| crystal | system | method | remark | result |
|---|---|---|---|---|
| α-cristobalite SiO2(101) with 4.9 single silanols per nm² | reaction O-H* + Ta(OEt)5 → O-Ta(OEt)4* + EtOH (first ligand exchange), 1.63 nm² cell | HSE06-D3(BJ)//r2SCAN+rVV10 with a ωB97M-V cluster correction | r2SCAN+rVV10 missed its lab check on barriers; the path ends above the lowest product, and the step's own rise may be far lower | overall E<sub>a</sub> (max. rise from any state to a later state, incl. desorption) 1.14 eV |
| hydroxylated monoclinic HfO<sub>2</sub>(-111) with 2.3 terminal and 2.3 bridging OH/nm² | reaction O-H* + (O)2Hf(NEtMe)2* → (O)3Hf(NEtMe)* + HNEtMe (later ligand exchange; following O-H* + Hf(NEtMe)4 → O-Hf(NEtMe)3* + HNEtMe and then O-H* + O-Hf(NEtMe)3* → (O)2Hf(NEtMe)2* + HNEtMe; the grafted Hf is bonded to three O of the surface), surface cell area 1.31 nm² | ωB97M-V//r2SCAN+rVV10 | r2SCAN+rVV10 missed its lab check on barriers; a lower path may exist; the path ends above the lowest product, and the step's own rise may be far lower | effective energy barrier including the desorption step (largest climb from any state to any later state) 2.65 eV |